Computed values

GeBiSbS4, atomically thin sheet by PW91 (remark: doubtful) -> CBM depth below vacuum 5.74 eV
As4S3Te3, sheet by GGA-PBEsol -> CBM depth below vacuum 4.75 eV
Ge2SSe, atomically thin sheet by GGA-PBEsol -> CBM depth below vacuum 3.38 eV
AlS, sheet, on the lattice of AlSe by DFT-LDA -> CBM depth below vacuum 3.68 eV